[RPBE//rev-vdW-DF2] surface reaction cyclo[CH2CH2CH2CH2CH2CH2CH2CH](ads) → cyclo[CH2CH2CH2CH2CH2CH2CHCH](ads) + H(ads) on PtSi(011) (Si termination, b < a < c setting): activation energy from the adsorbed reactant = 1.43 eV
[r2SCAN on r2SCAN+rVV10 geometries] adsorbate-free Rh(111), surface Rh atom (bonded to 9 Rh, and to Ti of the adsorbate; level with the adsorbate-free surface's top heavy atom) beside intact adsorbed TiCl4, surface coverage 1.01 nm⁻²: ground-state QTAIM charge of Rh = -0.28 e, q_Bader(Rh) with the core hole (hole charge included) = -0.35 e
[r2SCAN+rVV10] ZrO2 in the polar orthorhombic Pca2_1 structure with La replacing 12.5% and Ge replacing 6.25% of the cations, charge-balanced by vacancies on 3.12% of the O sites, stress-free, Zr26La4Ge2O62 SQS supercell, one configuration (remark: the polar phase is strongly distorted; a more distorted form of the stress-free polar phase is lower): density = 5.973 g cm⁻³, effective frequency of the polar phonons = 276 cm⁻¹
[harmonic transition-state theory on rev-vdW-DF2] the reaction Mo(N(CH3)2)* + O* → Mo(CH3NCH2)* + OH* on Mo(110) (remark: this method missed its lab check on barriers): log10 of the forward rate constant in s⁻¹ at 200 °C, per site at unit coverages = -1.7, log10 of the forward rate constant in s⁻¹ at 300 °C, per site at unit coverages = 0.7, log10 of the forward rate constant in s⁻¹ at 400 °C, per site at unit coverages = 2.5, log10 of the reverse rate constant in s⁻¹ at 300 °C, per site at unit coverages = 3.8
[rev-vdW-DF2] reaction AlH2(dmap)* → AlH(dmap)* + H* on Al-terminated θ-CuAl2(001), dmap: 1-dimethylamino-2-propoxide (remark: this method missed its lab check): activation energy from the adsorbed reactant = 0.65 eV, E_TS relative to the gas-phase reactant = -1.61 eV
[DFT (LDA)] wurtzite GaN alloyed with Sc at 41.7% of the cation sites, (0001) film, -2% biaxial strain, one Ga28Sc20N48 SQS (remark: the same calculation in HSE06 missed its lab check): calculated VBM–CBM gap (counting any defect levels) = 2.95 eV
[PBEsol on HSE06 geometries] quartz (SiO2) (P3221), aluminum–boron defect pair (AlSi–BSi), -1 charge state, S = 1/2, symmetry close to C1 (remark: HSE06, which gave the structure, may spread the hole too far): total spin population on the Al atoms = 0.00 electrons, total spin population on the B atoms = -0.01 electrons, total spin population on the O atoms = 1.01 electrons, total spin population on the Si atoms = 0.00 electrons
[LAK on r2SCAN geometries] In-doped Si (Fd-3m, 3.12 at.% substitutional In, 1.5×10²¹ cm⁻³), regularly spaced neutral dopants, constrained to the pristine r2SCAN cell, no SO coupling (remark: not checked against measurements): rms hole–impurity matrix element times supercell volume at momentum transfer 0.82 Å⁻¹, 0.32 eV from the band edge = 160 eV Å³
[LAK with a full core hole on r2SCAN geometries] amorphous InGaZnO4, O atom (neighbours Ga at 2.03 Å (which has 5 O), In at 2.04 Å (4 O), In at 2.22 Å (6 O); 2.34 Å from the defect) at an O vacancy (charge +2; the missing O was bonded to 2 In and 1 Ga; nearest metals In at 2.3 Å, In at 2.5 Å, Ga at 3.0 Å, In at 3.2 Å and Ga at 3.4 Å), 1 eV broadening, energy scale calibrated to ZnO's measured peak (remark: not checked against measurements; a learned potential made the glass): O K-edge absorption cross section at the 1st of 5 peaks = 0.78 Mb, X-ray absorption cross-section σ at the 2nd of 5 O K-edge peaks = 0.90 Mb, O K-edge XANES peak cross-section (peak 3 of 5) = 0.55 Mb, maximum cross-section of the 4th of 5 peaks in the O K-edge absorption spectrum = 0.57 Mb, maximum cross-section of the 5th of 5 peaks in the O K-edge absorption spectrum = 0.61 Mb
[CCSD(T)//ωB97X-D3(BJ)] the gas-phase dissociative ionization e⁻ + BMe2(O2CH) → BMe2⁺ + O2CH + 2 e⁻ (remark: not checked against measurements): thermodynamic energy threshold E_thr at 0 K = 11.89 eV
[r2SCAN+rVV10] HfO2 (Pca2₁), (001)-oriented film, +2% biaxial strain: effective coordination number of hafnium = 6.7, mean Hf bond length = 2.145 Å, effective coordination number of oxygen = 3.4, mean O bond length = 2.144 Å
[DFT (r2SCAN)] interstitial H near the interface of Si3N4 on Si(001), 0.3 Å into the Si from interface 2, bonded to 1 N at charge +1, bonded to 1 Si at charge -1 (remark: one site in one model; the H stays a proton, with its electrons on the stack's own atoms; the same calculation in HSE06 missed its lab check): defect effective U parameter centered on charge state 0 = -0.56 eV
[rev-vdW-DF2 on r2SCAN+rVV10 geometries] one Ag atom on free-standing monolayer 1H-MoS2 with Nb in place of one Mo (remark: the same calculation in r2SCAN+rVV10 missed its lab check): E_sheet + E_free atom − E_sheet+atom at the most stable site = 1.99 eV, penetration transition-state energy vs. free atom = 4.91 eV, most favourable site energy, adatom on the perfect sheet taken as zero = -1.28 eV, saddle-point energy for permeation through the sheet, relative to an adatom on the pristine sheet = 5.62 eV
[DFT (PBEsol)] Cu (Fm-3m), solute Mn on the (100) surface, unreconstructed, with the step along [011], on the vicinal (9 -1 1) surface with terraces 11.4 Å wide, one Mn per 7.6 Å of step, with Mn attached to the step as an adatom: atomic magnetic moment of manganese = 4.1 μ_B
[r2SCAN+rVV10] clean tungsten (110) surface, reaction Hf(NMe2)4 → C8H23HfN4* + H* (by C-H scission; Hf(NMe2)4 = tetrakis(dimethylamido)hafnium) at a full inhibitor layer of methanethiol (bound by MeSH → CH3S* + ½ H2; 8.1 per nm²), less one molecule per cell,, slab cell with a surface area of 1.48 nm² (remark: an unconfirmed saddle; the reference layer relaxed to a lower form): q_B(reacting W, TS) from Bader charge analysis = 0.46 e, q_B(reacting C, TS) from Bader charge analysis = 0.46 e, q_B(reacting H, TS) from Bader charge analysis = -0.26 e
[rev-vdW-DF2 on r2SCAN+rVV10 geometries] a-ZrO2, reaction Zr-O + H2 → Zr-H + H-O of one molecule with one Zr-O bond, one representative bond, d(Zr–O) = 2.12 Å, forming ∠Zr–O–Zr = 107° and 108°, attacked Zr bound to 7 O, leaving O to 3 Zr (remark: not checked against measurements; a learned potential made the glass; the search is unsure in glasses with a metal): reactant complex energy with respect to the isolated molecule and the empty glass = 1.30 eV
[PBEsol (partly with r2SCAN force constants) + T-matrix and Boltzmann transport] 4H-SiC (P63mc), Mg on C's site, 4H polytype, quasi-cubic (k) C site, neutral, Mg relaxed off the site, like an interstitial beside a vacancy, averaged over directions (remark: the same calculation in r2SCAN missed its lab check; from a small supercell, whose images affect the defect strongly): lattice thermal conductivity at room temperature for a defect concentration of 1 × 10¹⁷ cm⁻³ = 423 W/(m K), phononic thermal conductivity at room temperature with 1 × 10¹⁸ defects per cubic centimeter = 402 W/(m K), lattice heat conductivity for 1 × 10¹⁹ defects per cubic centimeter at room temperature = 299 W/(m K), lattice thermal conductivity (LTC) with 1 × 10^20 defects/cm^3 at room temperature = 145 W/(m K)
[LAK on r2SCAN geometries] amorphous In-Ga-Zn oxide (In:Ga:Zn = 1:3:6), Zn atom (bonded to 4 O; 3.52 Å from the defect) at interstitial H (charge -1; as a hydroxyl; nearest metals Zn at 2.4 Å, Ga at 2.4 Å, Zn at 2.6 Å, Ga at 2.9 Å and Zn at 3.2 Å) (remark: such values missed their lab check; a learned potential made the glass; it may ionize in a larger cell; metals trap two of the electrons, and in HSE06 such forms are almost never as stable as charge +1): ⁶⁷Zn quadrupolar coupling constant C_Q = 12.4 MHz
[r2SCAN on HSE06 geometries] diamond cubic Si (Fd-3m), zinc–oxygen defect pair (Zn(Si)–O(i)), charge -1, spin 1/2, about Cs symmetry, nucleus: Zn with 4 Si at 2.34 to 2.48 Å, part of the defect, 2.48 Å from the atom with the most spin: ⁶⁷Zn quadrupolar coupling constant C_Q = 41.6 MHz, Voronoi atomic spin population ρ = 0.136 electrons
[rev-vdW-DF2] the reaction Rh(CH2CHCH2)3* → Rh(CH2CHCH2)2(CH2CHCH)* + H* on Al/Rh-terminated RhAl(110) (remark: the barrier may be too low, as DFT didn't follow the whole path): C-H bond length in the transition state (breaking bond) = 1.62 Å, magnitude of the TS imaginary frequency with the slab atoms held fixed = 725 cm⁻¹, total net Bader charge of the adsorbed species in the TS geometry = -0.19 e, zero-point energy correction to the forward activation energy = -0.13 eV
[ωB97M-V/SMD//B3LYP-D4 with no outer waters] aqueous [MoO2(C9H6NO)(OH)(H2O)], distorted octahedral, singlet, ligand bound by 1 phenolic O and 1 ring N; ligand, in any protonation state: 8-hydroxyquinolinate: E(HOMO) = -8.300 eV, E_LUMO (possibly a diffuse state) = -0.322 eV, solvation energy ΔE_solv in implicit solvent = -108.4 kJ/mol, electric dipole moment (μ) = 14.52 D
[LAK on r2SCAN geometries] a-InGaZnO (In:Ga:Zn = 2:1:2), O atom (bonded to 2 In and 1 Zn; 3.90 Å from the defect) at interstitial H (charge -1; as H on metal; nearest metals Ga at 1.7 Å, Ga at 1.8 Å, In at 2.7 Å, Zn at 3.0 Å and Ga at 3.3 Å) (remark: such values missed their lab check; a learned potential made the glass; usually not the lowest form at this charge): ¹⁷O quadrupole coupling C_Q (eQV_zz/h) = -4.37 MHz
[ωB97M-V//ωB97X-D3(BJ)] gas-phase EI fragmentation pathway WO2Cl + e⁻ → WOCl + O⁺ + 2e⁻ (remark: not checked against measurements): thermodynamic energy threshold E_thr at 0 K = 20.77 eV
[r2SCAN+rVV10] amorphous HfSiO4, one Ne atom, at one cell's lowest site, centred 2.7 Å from the nearest atom of the undisturbed glass, closest contact Ne to O 2.73 Å, at rest (remark: a learned potential made the glass): highest harmonic eigenfrequency of the guest with the glass immobilised = 130 cm⁻¹, 2nd highest guest harmonic frequency in the frozen-host approximation = 70 cm⁻¹, 3rd highest harmonic vibrational wavenumber of the guest in the rigid glass = 40 cm⁻¹